Calculated properties

GaGeZn2 [R3m, No. 160]
functional: LDA (VWN)
density of electronic states g(E) within roughly 0.2 eV on either side of the Fermi level: 0.372 states/eV per atom
average electron speed at the Fermi level: 11.11 10⁵ m/s

PbSn4Te5 [C2/m, No. 12]
functional: GGA-PBEsol
wavenumber of the lowest-lying optical phonon at the Brillouin zone centre (negative if imaginary): 31.52 cm⁻¹

PdSeTe [P3m1, No. 156]
functional: GGA-PBEsol
V/N: 21 A^3/atom

ordered InSeBr0.5I0.5 [Cm, No. 8]
functional: HSE06+D3
mean distance between the selenium site and the 3 closest atoms: 2.643 Å

Al7Zn2 [P-31m, No. 162]
functional: HSE
theoretical Eg: 0.0 eV

CuLaS2 [P3m1, No. 156], sheared by +2.25% between the [0001] and [1-100] axes
functional: optB88-vdW
E_strained − E_unstrained: 0.545 meV/atom
shear stress: 0.304 GPa

Ba2O7Sb2 [Imma, No. 74]
functional: GGA-PBEsol
mean high-frequency relative permittivity: 4.463
static refractive index n(0) averaged over directions: 2.113

CsNa2BN2 [I4/mmm]
functional: r²SCAN
remark: doubtful
electron band mass: 0.58 m_0